DFT results

| Formula | Space group | Method | Remark | Mean Ir-site bond distance (CN = 6) [Å] |
|---|---|---|---|---|
| Ir2NbVO8 | #47 | DFT (PBEsol) | doubtful | 1.984 |